crystal, symmetry, system, method, remark, result
amorphous Al₂O₃ with 7.2×10¹⁴ OH/cm², -, "reaction SiH2Cl2 → SiH2Cl* + Cl*, simulation cell cross-section 1.11 nm²", r2SCAN+rVV10, "a product has no bond to the surface, and might desorb; one patch of a glass that a learned potential made; other bonds change too; the slab has a lower form", newly formed Si-O bond length in the product 1.61 angstrom; newly formed Cl-Al bond length in the product 2.66 angstrom
reaction SiCH3* → CH3* + Si* on Si-terminated MnP-type RhSi(011) (axes b < a < c), -, -, RPBE//rev-vdW-DF2, -, activation energy (Ea) relative to the adsorbed reactant state 1.13 eV
Ge, #227, "glide on (111) with slip vector 1/2[11̄0], shuffle set, free-electron concentration of 10×10²⁰ cm⁻³", PBEsol on r2SCAN geometries, not checked against measurements, unstable SFE with out-of-plane relaxation only 957 mJ/m²
surface reaction CH₃C(CH₂)OH(ads) + O(ads) → CH₃C(CH)OH(ads) + OH(ads) on Ru(0001), -, -, RPBE//rev-vdW-DF2, not checked against measurements, ΔE_rxn (species adsorbed separately) 0.31 eV
a-Si₃N₄ with an areal density of 4.3 per nm² for NH₂ and 4.3 per nm² for NH, -, "reaction N-H* + SiH2(NEt2)2 → N-SiH(NEt2)2* + H2 (SiH2(NEt2)2 = bis(diethylamino)silane), simulation cell cross-section 2.33 nm²", r2SCAN+rVV10, not checked against measurements; its edge-sharing tetrahedra may be unusually reactive; one patch of a glass that a learned potential made; the slab has a lower form, adsorbed-product state energy with respect to the isolated reactants -0.95 eV; E(separated products) − E(separated reactants) -0.86 eV; overall energy change from isolated reactants to isolated products (with annealing of the surface) -1.39 eV; product desorption energy 0.09 eV
cubic diamond (C), -, "tellurium at a substitutional site, defect charge +2, carrier-phonon scattering not included", PBEsol (partly with r2SCAN force constants) + T-matrix and Boltzmann transport, "the same calculation in r2SCAN missed its lab check on dopants that give free carriers; from a small supercell, whose images affect the defect strongly", defect density threshold for 10% suppression of κph at T = 300 K 1.1e+18 per cm³; defect density threshold for 50% suppression of κph at T = 300 K 1.7e+19 per cm³
interstitial B in a stack of orthorhombic Hf0.5Zr0.5O2 between TiN(111) electrodes with 5.6 more O per nm², -, "separation of 1.6 Å from the electrode's top atomic plane facing interface 1, areal concentration 6.3×10¹³ cm⁻²", DFT-PBEsol, one site in one model; the defect moves or rebonds away from this site, "electron transfer to the electrode from the defect (QTAIM/Bader), number of electrons -0.12; atoms-in-molecules (AIM) net charge on the boron atom -0.83 e"
gas-phase dissociative ionization e⁻ + AlH2(tBu) → AlH(tBu)⁺ + H + 2 e⁻, -, -, B2GP-PLYP-D3(BJ)//ωB97X-D3(BJ), not checked against measurements, thermochemical threshold at 0 K 9.82 eV
amorphous In-Ga-Zn oxide (In:Ga:Zn = 5:1:3), -, "Zn atom (bonded to 4 O at 1.95 to 2.17 Å), defect-free, quenched sample 4", r2SCAN with semicore states, such values missed their lab check; a learned potential made the glass, ⁶⁷Zn quadrupole coupling constant (C_Q) 30.7 MHz
amorphous SiO2 on amorphous InGaZnO4, -, O atom (bonded to 1 Ga at 1.86 Å and 2 In at 2.15 to 2.34 Å; 2.8 Å from the defect's centre; 1.6 Å into the amorphous InGaZnO4 from the interface) at an O vacancy with added H (charge +1; 0.4 Å into the amorphous SiO2 from the interface) in a stack, HSE06 ΔSCF, atoms' shifts narrowly missed their lab check; one small model of the interface, ΔBE(O 1s) vs. the interior mean of defect-free amorphous InGaZnO₄ 0.16 eV
amorphous indium gallium zinc oxide with an atomic ratio of In:Ga:Zn = 4:1:1, -, "H atom (neighbours Zn at 1.64 Å (which has 3 O), In at 1.95 Å (5 O); nearest O at 2.35 and 2.77 Å) at an O vacancy holding one H (charge -1; as H on metal; the missing O was bonded to 3 In and 1 Zn; nearest metals Ga at 1.7 Å, In at 1.7 Å, In at 2.5 Å, In at 2.9 Å and Zn at 3.2 Å)", DFT (r2SCAN), "such values missed their lab check, which had only other elements; a learned potential made the glass; metals trap two of the electrons, and in HSE06 such forms are almost never as stable as charge +1", C_Q(²H) 0.068 MHz; asymmetry parameter η of the electric field gradient tensor 0.18
a shorted capacitor of polar (Pca21) Hf0.5Zr0.5O2 (111) between Ru(0001) electrodes, -, "6 cation planes thick, ordered alloy, hcp Ru strained to fit the film, abrupt single-domain model, polarization counted from cubic fluorite, with 1 O added for each outermost cation at its top interface, polarized away from the top interface", r2SCAN+rVV10, the same calculation in HSE06 missed its lab check, electron injection barrier at the electrode from which the polarization points away 2.65 eV; electron barrier height for polarization directed toward the interface 2.05 eV; hole Schottky barrier height with polarization pointing away from the interface 1.87 eV; hole barrier height for polarization directed toward the interface 2.47 eV